First-principles data

crystal & symmetry & system & method & remark & result \\
\hline
SnTaS$_{4}$ & P2/m & - & r2SCAN+D3(BJ) & - & volume per atom 21.9 Å3/atom \\
3R-molybdenum(IV) telluride & - & $\mathrm{V_{Mo}}^{0}$, 36-atom simulation cell & rVV10 & doubtful: the moment doesn't fit the electron count, so bands are partly filled on this k-mesh & total spin magnetic moment of the cell 1.714 Bohr magnetons; maximum local spin moment 0.329 Bohr magnetons \\